First-principles data

Within GGA-PBEsol, ScY3Si6Ge6 (Cm) is found to have a bulk modulus of 90 GPa.
Within HSE, the Pb_In defect in InKRb2F6 (I4/m) (1 out of 4) is found to have a lattice constant a of 6.460 Å, a lattice constant c of 9.388 Å, a mean distance from the doped site to its 6 nearest neighbours of 2.224 Å and a change in volume per atom of 2.062 %.